DFT results

[DFT-LDA] RuAgO3 [Fd-3m], +1.5% uniaxial strain along [111]: density of states within about 0.4 eV of the Fermi energy = 0.770 states/eV per atom, energy relative to the unstrained structure = 1.529 meV atom⁻¹, longitudinal stress in uniaxial tension (+) or compression (−) = 2.988 GPa
[DFT-LDA] Be12V [I4/mmm], +0.5% (001) biaxial strain: density of states within about 0.4 eV of the Fermi energy = 0.243 states/eV per atom, highest spin moment of any atom = 0.000 μB
[GGA-PBE] In2CO3 [P63/mcm]: density of states within about 0.4 eV of the Fermi energy = 0.078 states/eV per atom
[GGA-PBE] BaPb3 [R-3m]: density of states within about 0.4 eV of the Fermi energy = 0.515 states/eV per atom